Calculated properties

With r2SCAN meta-GGA, we obtain for the (10-10) surface of TiNb3S6 (P6322) (ending in half a plane of Nb2S4 over TiNb2S4) a Nb surface-atom displacement along the outward normal, referenced to the slab center of -0.39 Å. With r2SCAN meta-GGA, we obtain for the (101̄2) surface of AgO₆SbTe (P3̄1c) (terminated by 2 O, with 2 O and SbTe beneath) an O surface-atom displacement along the outward normal, referenced to the slab center of -0.08 Å. Calculations on the (110) surface of ZrNi2 (Fd-3m) (ending in half a plane of Ni over ZrNi) with r2SCAN meta-GGA yield a Ni surface-atom displacement along the outward normal, referenced to the slab center of -0.26 Å. Calculations on the (0001) surface of Hf5Al3N (P63/mcm) (ending in half a plane of Hf2N over Hf3Al3) with r2SCAN meta-GGA yield a Hf surface-atom displacement along the outward normal, referenced to the slab center of 0.08 Å and a N surface-atom displacement along the outward normal, referenced to the slab center of -0.44 Å. With r2SCAN meta-GGA, we obtain for the (010) surface of Sr2Bi2O2Se3 (C2/m) (ending in Se (out of Sr2Bi2O2Se3) over Sr2Bi2O2Se2 (out of Sr2Bi2O2Se3) and Sr2Bi2O2Se3) a Se surface-atom displacement along the outward normal, referenced to the slab center of -0.27 Å. Calculations on the (210) surface of As₂Ba₂S₅ (Pca2₁) (terminated by half a plane of As₂S₁₀, with AsS beneath) with r2SCAN+rVV10 yield an As surface-atom displacement along the outward normal, referenced to the slab center of -0.33 Å. With r2SCAN meta-GGA, we obtain for the (110) surface of RhO2 (P42/mnm) (ending in O over Rh2O2) an O surface-atom displacement along the outward normal, referenced to the slab center of 0.01 Å. Calculations on the (010) surface of CaYCuS3 (Cmcm) (ending in Ca over 2 S) with r2SCAN meta-GGA yield a Ca surface-atom displacement along the outward normal, referenced to the slab center of -0.61 Å. Calculations on the (001) surface of FeIr₂O₁₂Sr₆ (C2/m) (terminated by 3 O, with 3 Sr beneath) with r2SCAN meta-GGA yield an O surface-atom displacement along the outward normal, referenced to the slab center of 0.01 Å. With r2SCAN meta-GGA, we obtain for the (110) surface of Mg₂O₄Ru (P4₁22) (terminated by half a plane of Mg, with Mg₂Ru₂O₆ beneath) a Mg surface-atom displacement along the outward normal, referenced to the slab center of -0.96 Å. Calculations on the (101) surface of BaLa₂S₅Zn (I4/mcm) (terminated by half a plane of S, with S and La beneath) with r2SCAN meta-GGA yield a S surface-atom displacement along the outward normal, referenced to the slab center of -0.03 Å. Calculations on the (0001) surface of SbTe (P3̄m1) (Te-terminated, with Sb, Te, Sb, Te and Sb beneath) with r2SCAN+rVV10 yield a Te surface-atom displacement along the outward normal, referenced to the slab center of 0.00 Å. Calculations on the (0001) surface of La₅Pb₃ (P6₃/mcm) (terminated by half a plane of La, with La₃Pb₃ beneath) with r2SCAN meta-GGA yield a La surface-atom displacement along the outward normal, referenced to the slab center of -0.21 Å. Calculations on the (010) surface of Ba₃P₄ (Fdd2) (BaP-terminated, with BaP₂ beneath) with r2SCAN+rVV10 yield a P surface-atom displacement along the outward normal, referenced to the slab center of -0.04 Å and a Ba surface-atom displacement along the outward normal, referenced to the slab center of 0.02 Å. Calculations on the (112) surface of B₄Mn₃ (Immm) (B-terminated, with MnB beneath) with r2SCAN meta-GGA yield a B surface-atom displacement along the outward normal, referenced to the slab center of -0.07 Å. Calculations on the (100) surface of barium metaniobate (Pmma) (terminated by half a plane of BaO, with O beneath) with r2SCAN meta-GGA yield a Ba surface-atom displacement along the outward normal, referenced to the slab center of -0.54 Å and an O surface-atom displacement along the outward normal, referenced to the slab center of 0.24 Å. Calculations on the (101̄) surface of Bi₂NPSr₆ (P2₁/c) (Sr-terminated, with Sr and Sr beneath) with r2SCAN+rVV10 yield a Sr surface-atom displacement along the outward normal, referenced to the slab center of -0.32 Å. Calculations on the (20-1) surface of Ba2Ca2Ni3C5 (C2/m) (ending in half a plane of NiC over Ba) with r2SCAN meta-GGA yield a Ni surface-atom displacement along the outward normal, referenced to the slab center of -0.35 Å and a C surface-atom displacement along the outward normal, referenced to the slab center of -0.19 Å. Calculations on the (001) surface of BaMnO₇P₂ (P1̄) (BaO-terminated, with PO₂ beneath) with r2SCAN+U yield an O surface-atom displacement along the outward normal, referenced to the slab center of 0.16 Å and a Ba surface-atom displacement along the outward normal, referenced to the slab center of -0.53 Å. Calculations on the (0001) surface of CaMg2N2 (P-3m1) (ending in Mg over N) with r2SCAN meta-GGA yield a Mg surface-atom displacement along the outward normal, referenced to the slab center of 0.00 Å. Calculations on the (100) surface of S₃TaTl (Pnma) (terminated by Tl (out of TlS), with S, half a plane of S, Ta, TlS, S (out of TlS) and Ta beneath) with r2SCAN meta-GGA yield a Tl surface-atom displacement along the outward normal, referenced to the slab center of -0.34 Å. With r2SCAN meta-GGA, we obtain for the (011̄1) surface of Ir₂Ru (P3̄m1) (Ir2Ru-terminated, with Ir2Ru beneath) an Ir surface-atom displacement along the outward normal, referenced to the slab center of -0.05 Å and a Ru surface-atom displacement along the outward normal, referenced to the slab center of -0.09 Å. With r2SCAN+rVV10, we obtain for the (101̄) surface of CeGeKSe₄ (P2₁) (Ce-terminated, with Se beneath) a Ce surface-atom displacement along the outward normal, referenced to the slab center of -0.42 Å. With r2SCAN+U, we obtain for the (001) surface of MnSe2O5 (C2/c) (ending in Se over O) a Se surface-atom displacement along the outward normal, referenced to the slab center of 0.12 Å. With r2SCAN meta-GGA, we obtain for the (110) surface of rock-salt calcia (terminated by half a plane of CaO, with CaO beneath) a Ca surface-atom displacement along the outward normal, referenced to the slab center of -0.16 Å and an O surface-atom displacement along the outward normal, referenced to the slab center of -0.18 Å. With r2SCAN+rVV10, we obtain for the (001) surface of Br₃InMg (Pnma) (Br-terminated, with In beneath) a Br surface-atom displacement along the outward normal, referenced to the slab center of 0.01 Å. Calculations on the (001) surface of Hf₂NiP (P2₁/m) (Hf-terminated, with P beneath) with r2SCAN meta-GGA yield a Hf surface-atom displacement along the outward normal, referenced to the slab center of -0.38 Å. With r2SCAN meta-GGA, we obtain for the (010) surface of gunningite (ZnSO₄·H₂O) (terminated by 2 O, with 2 H beneath) an O surface-atom displacement along the outward normal, referenced to the slab center of -0.09 Å. With r2SCAN+U, we obtain for the (0001) surface of BiCoO₆Se (P3̄1c) (terminated by half a plane of Bi, with 3 O beneath) a Bi surface-atom displacement along the outward normal, referenced to the slab center of -0.40 Å. Calculations on the (103) surface of Sc2Mg2Ag (I4/mmm) (ending in half a plane of Ag over Sc) with r2SCAN meta-GGA yield an Ag surface-atom displacement along the outward normal, referenced to the slab center of -0.30 Å. With r2SCAN+U, we obtain for the (010) surface of groatite (CaH₂Mn₂NaO₁₂P₃) (terminated by half a plane of H₄O₄, with Na beneath) a H surface-atom displacement along the outward normal, referenced to the slab center of -0.06 Å and an O surface-atom displacement along the outward normal, referenced to the slab center of -0.02 Å. With r2SCAN+U, we obtain for the (101̄1) surface of O3-sodium chromium oxide (R3̄m) (terminated by half a plane of Na, with O beneath) a Na surface-atom displacement along the outward normal, referenced to the slab center of 0.11 Å.